Calculated properties

r2SCAN meta-GGA gives CoMn (Pmma, No. 51) ((001) in-plane biaxial strain of +1%) a largest Co–ligand distance in the first coordination shell of 2.457 Å and an out-of-plane strain normal to (001) of -0.590 %. r2SCAN meta-GGA predicts that Co4AlIn2Ge (Pmmm) (+3% biaxial strain in the (001) plane) has a largest Co–ligand distance in the first coordination shell of 3.100 Å and an out-of-plane strain normal to (001) of -2.207 %.